First-principles data

Within rev-vdW-DF2, the band of the antisymmetric Si-C stretch of CH3 bonded to Si (one mode per cell) at the reacting site after the step SiMe3* → SiMe2* + Me* (earlier: SiMe3(NMe2) dissociates at its bond to NMe2) on bare aluminum (111) substrate (1.1 nm² cell) (remark: the product may have lower forms) is found to have an average length of the stretching bonds of 1.931 angstrom. Within PBEsol, the band of the Si-O stretch of O bonded to Hf and Si (mixed with the Hf-O stretch of O bonded to Hf and Si; one mode per cell) at the reacting site before the step O-HfCl3* + O → O-HfOCl2* + Cl (earlier: HfCl4 binds at O-H and loses Cl as HCl) on hydroxylated α-cristobalite SiO2(101) (single silanols, 4.9 OH/nm²) (1.6 nm² cell) is found to have an average length of the stretching bonds of 1.629 angstrom. Within PBEsol, the band of the C-H stretch of CH3 bonded to N (the lower in wavenumber of 2 such; one mode per cell) at the reacting site after the step SiMe3(NMe2) → SiMe3* + NMe2* on Ru(0001), with a quarter layer of O in hcp hollows (2×2) (1.0 nm² cell) (remark: the product may have lower forms) is found to have an average length of the stretching bonds of 1.156 angstrom. The band of the Mo-B stretch of B bonded to two Cl and three Mo (mixed with the B-Cl stretch of Cl bonded to B and two Mo; one mode per cell) at the reacting site after the step BCl3 → BCl2* + Cl* on bare Mo(110) (1.1 nm² cell) was studied in PBEsol (remark: the product may have lower forms), where its average length of the stretching bonds equals 2.380 angstrom. Within rev-vdW-DF2, the band of the Al-O stretch of OH bonded to two Al (one mode per cell) at the reacting site after the step O-H* + RuCp2 → O-Ru(C5H5)* + CpH on OH-terminated α-Al2O3(0001) with 15.3 bridging OH nm⁻² (1.4 nm² cell) (remark: the product may have lower forms) is found to have an average length of the stretching bonds of 1.835 angstrom. The band of the free N-H stretch of weakly hydrogen-bonded NH2 bonded to Si (one mode per cell) at the reacting site before the step N-HfCl2(NH2)* + NH3 → N-HfCl(NH2)2* + HCl (earlier: HfCl4 binds at N-H and loses Cl as HCl, then NH3 replaces the grafted group's Cl with NH2, releasing HCl) on (0001)-oriented β-Si3N4 with 6.0 NH2 and 6.0 NH surface species per nm² (1.5 nm² cell) was studied in PBEsol, where its average length of the stretching bonds equals 1.022 angstrom. Within r2SCAN+rVV10, the band of the Ga-O stretch of O bonded to Ga and Si (mixed with the antisymmetric Si-Cl stretch of Cl bonded to Si; one mode per cell) at the reacting site before the step O-Si(SiCl3)Cl2* + H2O → O-Si(SiCl3)Cl(OH)* + HCl (earlier: Si2Cl6 binds at O-H and loses Cl as HCl; SiCl3 = trichlorosilyl) on amorphous InGaZnO4 with 6.9 OH/nm² (1.2 nm² cell) (remark: one small patch, and a learned potential made the glass) is found to have an average length of the stretching bonds of 1.814 angstrom, a Cartesian IFC between the bonded atoms in the bond direction of 15.3 eV/Å² and a contrib. of named motion to band of 39 %. Within rev-vdW-DF2, the band of the symmetric Cu-Cl stretch of Cl bonded to two Cu (one mode per cell) at the reacting site after the step MoO2Cl2 → MoO2Cl* + Cl* on bare copper (110) substrate (1.1 nm² cell) (remark: the product may have lower forms) is found to have an average length of the stretching bonds of 2.248 angstrom. Within r2SCAN+rVV10, the band of the Ga-N stretch of NH2 bonded to Ga (4 modes per cell) at the reacting site before the step N-H* + HfCl4 → N-HfCl3* + HCl on (10-10) face of GaN whose topmost Ga atoms each carry one NH2 and whose topmost N atoms each carry one H (1.0 nm² cell) is found to have an average length of the stretching bonds of 1.892 angstrom and a Cartesian IFC between the bonded atoms in the bond direction of 13.5 eV/Å². The band of the antisymmetric N-H stretch of NH2 bonded to two Ir (2 modes per cell) at the reacting site after the step N2H4 → NH2* + NH2* (N2H4 dissociates at its N-N bond) on bare iridium (111) substrate (1.0 nm² cell) was studied in PBEsol (remark: the product may have lower forms), where its average length of the stretching bonds equals 1.027 angstrom. The band of the N-C stretch of CH2 bonded to C and N (mixed with the C-C stretch of CH3 bonded to C; the lower in wavenumber of 2 such; 2 modes per cell) at the reacting site after the step Hf(NEtMe)4 → Hf(NEtMe)3* + NEtMe* on bare Si(100), with buckled dimers (p(2×2)) (1.2 nm² cell) was studied in PBEsol (remark: the product may have lower forms), where its average length of the stretching bonds equals 1.473 angstrom. Within rev-vdW-DF2, the band of the Si-C stretch of CH2 bonded to C and Si (one mode per cell) at the reacting site after the step O-H* + Si(nPr)Cl3 → O-Si(nPr)Cl2* + HCl on (-111) facet of monoclinic HfO2 hydroxylated to 2.3 terminal and 2.3 bridging OH sites per nm² (1.3 nm² cell) (remark: the product may have lower forms) is found to have an average length of the stretching bonds of 1.900 angstrom. Within rev-vdW-DF2, the band of the symmetric N-C stretch of CH3 bonded to N (one mode per cell) at the reacting site before the step NMe2* + H* → HNMe2 (earlier: HNMe2 dissociates at a bond to H) on bare rhodium (111) substrate (1.0 nm² cell) is found to have an average length of the stretching bonds of 1.471 angstrom. Within r2SCAN+rVV10, the band of the antisymmetric C-H stretch of CH3 bonded to Si (4 modes per cell) at the reacting site after the step SiMe3(NMe2) → SiMe3* + NMe2* on bare MgO(100) (1.4 nm² cell) (remark: the product may have lower forms) is found to have an average length of the stretching bonds of 1.094 angstrom and a Cartesian IFC between the bonded atoms in the bond direction of 30.0 eV/Å². Within rev-vdW-DF2, the band of the N-C stretch of CH2 bonded to C and N (mixed with the N-C stretch of CH3 bonded to N; 2 modes per cell) at the reacting site after the step N-H* + Hf(NEtMe)4 → N-Hf(NEtMe)3* + HNEtMe on (10-10) face of AlN whose topmost Al atoms each carry one NH2 and whose topmost N atoms each carry one H (0.9 nm² cell) (remark: the product may have lower forms) is found to have an average length of the stretching bonds of 1.458 angstrom. The band of the Si-H stretch of SiH bonded to three C (the higher in wavenumber of 2 such; 2 modes per cell) beside the reacting site before the step SiH4(g) → SiH3* + H* (at two bonded surface atoms (bare Si and bare C)) on 4H-SiC(11-20) covered with hydrogen except at the reacting site (1.1 nm² cell) was studied in r2SCAN+rVV10, where its average length of the stretching bonds equals 1.485 angstrom and its Cartesian IFC between the bonded atoms in the bond direction equals 16.2 eV/Å². The band of the symmetric C-H stretch of CH3 bonded to N (one mode per cell) at the reacting site after the step SiMe3(NMe2) → SiMe3* + NMe2* on W(110), with half a layer of O in threefold hollows (2×1) (1.1 nm² cell) was studied in rev-vdW-DF2 (remark: the product may have lower forms), where its average length of the stretching bonds equals 1.104 angstrom. The band of the Ge-H stretch of GeH bonded to three Ge (2 modes per cell) beside the reacting site before the step BH3(g) → BH2* + H* (at two bonded surface atoms (bare Ge and bare Ge)) on (110)-oriented germanium with hydrogen surface termination outside the reaction site (1.4 nm² cell) was studied in PBEsol, where its average length of the stretching bonds equals 1.555 angstrom. The band of the symmetric Co-Cl stretch of Cl bonded to three Co (mixed with the motion of the slab's own bonds; one mode per cell) at the reacting site after the step MoO2Cl2 → MoO2Cl* + Cl* on bare cobalt (0001) substrate (0.8 nm² cell) was studied in r2SCAN+rVV10 (remark: the product may have lower forms), where its average length of the stretching bonds equals 2.333 angstrom, its Cartesian IFC between the bonded atoms in the bond direction equals 3.6 eV/Å² and its contrib. of named motion to band equals 61 %.